We ran HSE06 hybrid DFT on the Ga–Zn complex (Ga_Zn–Zn_Ga) in InGaZnO4 (P2/m, monoclinic) (with its cations ordered, in its lowest form at each charge) (remark: the supercell may bias an open shell's anisotropy; not checked against measurements) and found that its P_min (q = +1, EF at VBM), lowest principal value of the elastic dipole tensor Pij (P > 0 for expansion) is 0.5 eV, its P2 (principal elastic dipole components ordered P1 ≤ P2 ≤ P3, positive = expansive), q = +1, EF = E_VBM is 1.6 eV and its P_max(q = +1, EF = E_VBM), largest eigenvalue of the elastic dipole tensor (positive = expansion) is 8.2 eV.